First-principles data

formula  method  remark  thermopower at 300 K [μV/K]
glassy aluminum-yttrium-nickel (88 at.% Al, 6.4 at.% Y and 5.6 at.% Ni)  DFT-r2SCAN  a learned potential made the glass; not converged  -5.0
glassy Ta3P  DFT-r2SCAN  a learned potential made the glass; not converged  -1.7
glassy Mo7B3  DFT-r2SCAN  a learned potential made the glass; not converged  -3.1
glassy tungsten-nickel (74 at.% W and 26 at.% Ni)  DFT-r2SCAN  a learned potential made the glass; not converged  -0.6
glassy zirconium-tantalum (66 at.% Zr and 34 at.% Ta)  DFT-r2SCAN  a learned potential made the glass; some cells are partly ordered; not converged  3.3
amorphous Ti42N36Zr22  DFT-r2SCAN  a learned potential made the glass; not converged  -1.1
glassy nickel-titanium-boron (50 at.% Ni, 28 at.% Ti and 22 at.% B)  DFT-r2SCAN  a learned potential made the glass; not converged  0.8
glassy copper-zirconium-zinc-silicon (31 at.% Cu, 27 at.% Zr, 26 at.% Zn and 16 at.% Si)  DFT-r2SCAN  a learned potential made the glass; some cells are partly ordered; not converged  1.4
glassy copper-zirconium (58.6 at.% Cu and 41.4 at.% Zr)  DFT-r2SCAN  a learned potential made the glass; not converged  3.2
glassy CuHf  DFT-r2SCAN  a learned potential made the glass; not converged  3.4
amorphous Ni50B40W10  DFT-r2SCAN  a learned potential made the glass; not converged  1.9
glassy tungsten-boron (64 at.% W and 36 at.% B)  DFT-r2SCAN  a learned potential made the glass; not converged  -4.2